First-principles data

Q: What does vdW-DF-cx give for MgMn₂NbO₆ (P1, No. 1) (remark: doubtful: it includes the strain energy of another functional's geometry)?
A: The formation energy from the elements is -2.42 eV atom⁻¹.

Q: What does r2SCAN give for CdAl₄Se₇ (C2/c, No. 15)?
A: The formation energy from the elements is -0.92 eV atom⁻¹.

Task: estimate the optB88-vdW result for In₃Ga₂P₂Sb₃ (C2, No. 5) (remark: doubtful: it includes the strain energy of another functional's geometry).
Answer: formation energy from the elements -0.16 eV atom⁻¹

Q: What does PBEsol give for CoPt₃ (Cmmm, No. 65)?
A: The formation energy from the elements is -0.03 eV atom⁻¹.

Q: What does r2SCAN+D3(BJ) give for Zr₂Pt₃S₃Se₇ (P3m1, No. 156)?
A: The formation energy from the elements is -0.93 eV atom⁻¹.

Task: estimate the r2SCAN result for Sr₃Ge₂O₇ (I4/mmm, No. 139).
Answer: formation energy from the elements -2.62 eV atom⁻¹

Q: What does MACE-MPA-0 (machine-learned potential) give for WOs₃ (Pmmn, No. 59)?
A: The formation energy from the elements is -0.05 eV atom⁻¹.

Q: What does PBEsol give for Zn₂SSe (P3m1, No. 156)?
A: The formation energy from the elements is -0.73 eV atom⁻¹.

Task: estimate the PBEsol result for Fe₆ZnSi (R3̄m, No. 166).
Answer: formation energy from the elements -0.15 eV atom⁻¹

Q: What does MS-PBEl give for MnFePtPd (Imm2, No. 44) (remark: doubtful: it includes the strain energy of another functional's geometry)?
A: The formation energy from the elements is -0.29 eV atom⁻¹.

Task: estimate the PET-OMat-S (machine-learned potential) result for MnNi₅Al₄ (P4/mmm, No. 123).
Answer: formation energy from the elements -0.54 eV atom⁻¹

Task: estimate the r2SCAN result for Cd₇HgS₆Se₂ (P3m1, No. 156).
Answer: formation energy from the elements -0.71 eV atom⁻¹

Task: estimate the RPA@r2SCAN result for rock-salt VC (Fm-3m) (remark: doubtful: it includes the strain energy of another functional's geometry).
Answer: formation energy from the elements -0.47 eV atom⁻¹
Experimentally, VC (Fm-3m) has a formation enthalpy of -100.9 kJ/mol (NaCl type).

Q: What does PET-OMat-S (machine-learned potential) give for La₃IrCuNiAl₃ (P6̄2m, No. 189)?
A: The formation energy from the elements is -0.58 eV atom⁻¹.

Q: What does r2SCAN give for rutile-type iridium oxide?
A: The formation energy from the elements is -0.95 eV atom⁻¹.
Experimentally, IrO2 (P42/mnm) has a formation enthalpy of -58 kcal/mol (298 K).

Task: estimate the PBEsol result for B₅P₂AsSb₂ (R3m, No. 160).
Answer: formation energy from the elements 0.10 eV atom⁻¹

Task: estimate the SevenNet-0 (machine-learned potential) result for ZnGa5 (Cmmm) (remark: doubtful: it relaxed to a cell whose proportions differ from the given one's by over 8%).
Answer: formation energy from the elements 0.04 eV atom⁻¹

Task: estimate the RPA@r2SCAN result for Mo2ZnC (R3m).
Answer: formation energy from the elements -0.04 eV atom⁻¹

Task: estimate the MACE-MPA-0 (machine-learned potential) result for Sc₅Al₃ (P4/mmm, No. 123).
Answer: formation energy from the elements -0.34 eV atom⁻¹

Q: What does HSE06 give for Cu₄PbSiS₄Se₂ (Cm, No. 8) (remark: doubtful: it includes the strain energy of another functional's geometry)?
A: The formation energy from the elements is -0.39 eV atom⁻¹.

Task: estimate the PET-OMat-S (machine-learned potential) result for TiPtSe₄ (P2/m, No. 10) (remark: doubtful: it includes the strain energy of another functional's geometry).
Answer: formation energy from the elements -0.67 eV atom⁻¹

Task: estimate the PET-OMat-S (machine-learned potential) result for TaIr₅ (C2/m, No. 12).
Answer: formation energy from the elements -0.36 eV atom⁻¹

Q: What does RPA@PBEsol give for L10 TiIr (remark: doubtful: it includes the strain energy of another functional's geometry)?
A: The formation energy from the elements is -0.87 eV atom⁻¹.

Task: estimate the PBEsol result for CrTi3C2N2 (P3m1).
Answer: formation energy from the elements -0.83 eV atom⁻¹

Task: estimate the mBEEF result for Sb₃Te₄ (R3̄m, No. 166) (remark: doubtful: it includes the strain energy of another functional's geometry).
Answer: formation energy from the elements -0.05 eV atom⁻¹

Task: estimate the PBEsol result for Y₄Ir₃Au (P4/mmm, No. 123).
Answer: formation energy from the elements -0.81 eV atom⁻¹

Q: What does LDA give for V₃S₄Se₂ (P3m1, No. 156) (remark: doubtful: it includes the strain energy of another functional's geometry)?
A: The formation energy from the elements is -0.93 eV atom⁻¹.

Q: What does PET-MAD-S 1.6 (machine-learned potential) give for Sc₂SnN (P6₃/mmc, No. 194)?
A: The formation energy from the elements is -1.42 eV atom⁻¹.

Q: What does r2SCAN give for Fe₂Ni₉As (P4/mmm, No. 123)?
A: The formation energy from the elements is -0.13 eV atom⁻¹.

Q: What does r2SCAN give for Sr2CaNP (Imma)?
A: The formation energy from the elements is -1.09 eV atom⁻¹.

Task: estimate the PET-OMat-S (machine-learned potential) result for Al₅AgSeS₇ (R3m, No. 160).
Answer: formation energy from the elements -0.93 eV atom⁻¹

Task: estimate the r2SCAN+rVV10 result for C₂H₄Sb₄ (Cc, No. 9) (remark: doubtful: it includes the strain energy of another functional's geometry).
Answer: formation energy from the elements 0.18 eV atom⁻¹